Computed values

optB88-vdW//rev-vdW-DF2 gives the reaction Mo(C6H6)2(g) + 2 SiH3CH3(g) → MoSi2(s) + 2 C6H6(g) + C2H4(g) + 4 H2(g) (remark: this method missed its lab check, putting depositions too far uphill) an electronic reaction energy of -1.12 eV, a reaction free energy with each gas at 1 bar (200 °C) of -3.63 eV, a reaction free energy with each gas at 1 bar (300 °C) of -4.09 eV and a reaction free energy with each gas at 1 bar (400 °C) of -4.55 eV.